monoclinic hafnium(IV) oxide, O self-interstitial, charge -1, spin 1/2, about C1 symmetry, nucleus: O with 1 O at 2.03 Å and 3 Hf at 2.08 to 2.20 Å, 2.03 Å from the atom with the most spin by r2SCAN on HSE06 geometries (remark: this charge is never the stable one; in a test radical the isotropic part was over 25% off the all-electron value) → isotropic hyperfine parameter a for ¹⁷O -69.9 MHz, ¹⁷O dipolar hyperfine coupling T (A∥ = a_iso + 2T) -63.2 MHz
α-quartz silicon(IV) oxide, As–F complex (As_{Si}–F_{O}), charge +1, spin 1/2, about C1 symmetry, nucleus: O with 1 Si at 1.66 Å and 1 As at 1.69 Å, 1.69 Å from the atom with the most spin by PBEsol on HSE06 geometries (remark: this charge is never the stable one) → isotropic hyperfine parameter a for ¹⁷O -42.2 MHz, ¹⁷O dipolar hyperfine coupling T (A∥ = a_iso + 2T) -24.5 MHz, quadrupolar coupling constant χ of oxygen-17 -7.62 MHz, net unpaired spin inside the atomic Voronoi polyhedron 0.140 electrons